Formula	System	Theory	Remark	Result
AlMe2(OiPr) adsorbed on GaN(0001), with NH2 on three in four of the top Ga atoms and NH3 on the rest	adsorbed as the whole molecule, 0.95 per square nanometre	HSE06-D3//r2SCAN+rVV10	not checked against measurements; the slab has an unscreened polarization field; counts from the monomer, though the vapour can be largely dimers	binding energy to the surface (negative if bound) -1.60 eV
NbCl5 adsorbed on the clean m-HfO2(-111) surface	adsorbed as the whole molecule, 0.76 per square nanometre	rev-vdW-DF2//r2SCAN+rVV10	not checked against measurements; at best metastable, as a reacted form is lower in r2SCAN+rVV10	binding energy to the surface (negative if bound) -2.89 eV
Rh(MeCp)(chd) adsorbed on Rh(211) precovered with 7.9 O per nm²	1.78 nm² cell, chd: 1,3-cyclohexadiene	RPBE//rev-vdW-DF2	the same calculation in rev-vdW-DF2 missed its lab check on clean surfaces; the layer rearranges into a higher form than its reference, and a lower one may exist; an adsorbate's ring lies on the surface, and has nearly left its metal	ΔE_ads (negative for stable adsorption) 1.92 eV
WCl5 adsorbed on hydroxylated β-Ga2O3(010) with 5.8 terminal OH and 5.8 bridging OH per nm²	adsorbed as the whole molecule, 0.73 per square nanometre	HSE06-D3//r2SCAN+rVV10	not checked against measurements; a bond of the surface opens	binding energy to the surface (negative if bound) -2.74 eV
NH3 adsorbed on Ir(211) precovered with 9.1 NH per nm²	1.09 nm² cell	optB88-vdW//rev-vdW-DF2	the same calculation in rev-vdW-DF2 missed its lab check on clean surfaces	ΔE_ads (negative for stable adsorption) -0.94 eV; adsorption energy penalty vs. the clean surface (positive = weaker binding) 0.49 eV
I adatom on Ru(0001) already carrying 6.9 CH3 species/nm²	1.02 nm² surface supercell	r2SCAN+rVV10//rev-vdW-DF2	the same calculation in rev-vdW-DF2 missed its lab check on clean surfaces	ΔE_ads (negative for stable adsorption) -3.17 eV; adsorption energy penalty vs. the clean surface (positive = weaker binding) 0.73 eV
MoO2Br2 adsorbed on Mo(110) with a precoverage of 10.7 CO nm⁻²	1.12 nm² surface supercell	r2SCAN+rVV10//rev-vdW-DF2	the same calculation in rev-vdW-DF2 missed its lab check on clean surfaces; it may split as it lands	ΔE_ads (negative for stable adsorption) -2.26 eV; adsorption energy penalty vs. the clean surface (positive = weaker binding) 3.78 eV
Cu(hfac)(cod) adsorbed on Al-terminated θ-CuAl2(001) precovered with 15.9 Al per nm²	1.83 nm² cell, cod: 1,5-cyclooctadiene, hfac: hexafluoroacetylacetonate	rev-vdW-DF2	this method missed its lab check on clean surfaces; the surface itself rearranges	ΔE_ads (negative for stable adsorption) -2.92 eV
SiMe3Cl adsorbed on Ge(100)-(2×1), with one SH and one H on each dimer, and every SH on the same side of the row	adsorbed as the whole molecule, 0.78 per square nanometre	r2SCAN+rVV10	not checked against measurements	binding energy to the surface (negative if bound) -0.38 eV
RuCp2 adsorbed on β-Si3N4(0001) with 6.0 Si-H and 6.0 NH per nm²	adsorbed as the whole molecule, 0.67 per square nanometre	rev-vdW-DF2//r2SCAN+rVV10	not checked against measurements	binding energy to the surface (negative if bound) -0.53 eV
TaF5 on C2H5-covered, Al-terminated Al3Ta(110) (C2H5 coverage 5.0 nm⁻²)	1.4 nm² surface supercell	rev-vdW-DF2	this method missed its lab check on clean surfaces; the layer rearranges into a higher form than its reference, and a lower one may exist	ΔE_ads (negative for stable adsorption) -0.69 eV; adsorption energy penalty vs. the clean surface (positive = weaker binding) 1.52 eV
atomic Cl adsorbed on Al-terminated RuAl(100) precovered with 5.6 Cl per nm²	1.07 nm² cell	r2SCAN+rVV10//rev-vdW-DF2	the same calculation in rev-vdW-DF2 missed its lab check on clean surfaces; the search may have missed a lower arrangement of the layer	ΔE_ads (negative for stable adsorption) -3.74 eV; adsorption energy penalty vs. the clean surface (positive = weaker binding) 0.46 eV
WF6 adsorbed on fluorinated wurtzite ZnO(0001), with 5.6 bridging F per nm²	coverage 0.92 per nm², intact	RPBE-D3//r2SCAN+rVV10	not checked against measurements; the slab has an unscreened polarization field; at best metastable, as a reacted form is lower in r2SCAN+rVV10; a bond of the surface opens	binding energy to the surface (negative if bound) -0.42 eV
SiH3CH3_ad on the Si termination of tetragonal MoSi2(112) already bearing O adatoms at an areal density of 12.1 nm⁻²	1.24 nm² surface supercell	optB88-vdW//rev-vdW-DF2	the same calculation in rev-vdW-DF2 missed its lab check on clean surfaces; the surface itself rearranges; the layer has a lower arrangement that the search missed; may include a further rebuilding of the surface	ΔE_ads (negative for stable adsorption) -0.73 eV
H2 adsorbed on Si-terminated tetragonal WSi2(112) precovered with 12.1 O per nm²	1.24 nm² cell	rev-vdW-DF2	this method missed its lab check on clean surfaces; the surface itself rearranges; may include a further rebuilding of the surface	ΔE_ads (negative for stable adsorption) -0.10 eV; adsorption energy penalty vs. the clean surface (positive = weaker binding) -0.03 eV
adsorption system of Cl2 on hydroxylated In2O3(111) (bixbyite), 3.4 bridging OH nm^-2	adsorbed as the whole molecule, 0.56 per square nanometre	rev-vdW-DF2//r2SCAN+rVV10	not checked against measurements; partly dissociated, with a bond stretched by over 18%; a bond of the surface opens	binding energy to the surface (negative if bound) -0.79 eV
cyclic CH(SiH3)CHCHCHCH adsorbed on the Si-terminated HfSi(210) surface (lattice parameters b < c < a)	-	rev-vdW-DF2	this method missed its lab check	ΔE_ads (negative for stable adsorption) -1.94 eV; formation energy relative to SiH4(g), CH4(g) and H2(g) 4.05 eV
H2 adsorbed on a PtSi(011) slab (axes b < a < c), Si-terminated and precovered with 6.3 Cl per nm²	1.58 nm² surface supercell	rev-vdW-DF2	this method missed its lab check on clean surfaces	ΔE_ads (negative for stable adsorption) -0.05 eV
adsorbed NO on clean Cu2O(111)	adsorbed as the whole molecule, 0.81 per square nanometre	RPBE-D3//r2SCAN+rVV10	not checked against measurements; distant slab atoms move, so it may depend on the cell's size; the surface is metastable, as it has a lower form	binding energy to the surface (negative if bound) -1.09 eV
RuF5 adsorbed on Ru/Si-terminated CsCl-type RuSi(110) precovered with 10.3 H per nm²	0.97 nm² cell	r2SCAN+rVV10//rev-vdW-DF2	the same calculation in rev-vdW-DF2 missed its lab check on clean surfaces; the layer rearranges into a higher form than its reference, and a lower one may exist; it may split as it lands	ΔE_ads (negative for stable adsorption) -4.64 eV
benzene adsorbed on Si(111), with one H on each top Si atom	coverage 0.87 per nm², intact	ωB97M-V//r2SCAN+rVV10	not checked against measurements	binding energy to the surface (negative if bound) -0.40 eV
N2 on pristine rutile-type TiO2(110)	adsorbed as the whole molecule, 0.87 per square nanometre	ωB97M-V//r2SCAN+rVV10	depends on the slab's thickness	binding energy to the surface (negative if bound) -0.37 eV
Sc(Me-amd)Cp2 adsorbed on Al/Sc-terminated Al3Sc(111) precovered with 10.3 Sc per nm²	2.03 nm² cell, Me-amd: N,N'-dimethylacetamidinate	optB88-vdW//rev-vdW-DF2	the same calculation in rev-vdW-DF2 missed its lab check on clean surfaces; the program warned about an electronic state; an adsorbate's ring lies on the surface, and has nearly left its metal; an adsorbed state may be short-lived; it may split as it lands	ΔE_ads (negative for stable adsorption) -4.25 eV